Calculated properties

[AM05] PbW₃ (Pm-3n): reflectance at 589 nm = 55.99 %, optical constant n at 589 nm = 4.479, k at 589 nm = 3.269, optical constant n at 193 nm = 1.855, k at 193 nm = 2.402
[PBEsol] TaW (Pm-3m): reflectance at 589 nm = 50.91 %, optical constant n at 193 nm = 1.212
[HSE06+BSE] HfZr₂GeO₈ (P-1), superlattice with 2/2 periodicity: reflectance at 589 nm = 14.67 %, optical constant n at 589 nm = 2.241
[PBEsol] ZrS₂ (Fm-3m): reflectance at 589 nm = 36.71 %, optical constant n at 589 nm = 3.636, k at 589 nm = 1.220, optical constant n at 193 nm = 0.996, k at 193 nm = 2.087; vs experiment: ZrS2 (P-3m1): refractive index = 1.74 (along c)